Cu3Al [P3m1] / r2SCAN / formation enthalpy: 0.0 eV atom⁻¹; vs measured: Cu3Al (phase not stated): formation enthalpy -16.8 kcal/mol (298 K)
Pb3SnSe2Te2(010) slab [Cm, No. 8], 8.8 Å slab / HSE06 / calculated energy band gap: 1.4 eV
B11 TiAg [P4/nmm], Cu substituting for Ag, 1 in 16 / PBEsol / ΔE_sub: 0.2 eV
YNiP2(100) slab [I-4m2, No. 119], 5.7 Å slab / OFR2 / work function φ: 3.8 eV
Cu2GeTe3 [Cm, No. 8], substitutional B impurity at the Ge site, 1/5 substitution / HSE06 / density of states within about 0.4 eV of the Fermi energy: 0.167 states/eV per atom
TiTe2 [R-3m, No. 166], ultrathin sheet, 1-layer slab / r2SCAN+D3(BJ) / energy of cleavage: 0.4 J/m^2
Be7FeCu8 [I4/mmm, No. 139], short dopant–dopant distance / r2SCAN (remark: doubtful) / energy of the pair relative to the two isolated defects: -0.296 eV
Rb2NaRhBr6, film with its surfaces parallel to the (10-10) planes, roughly 13 angstroms thick, using the ordered phase's crystallographic axes, outermost rubidium atoms replaced by potassium / sX-LDA / calculated energy band gap: 3.0 eV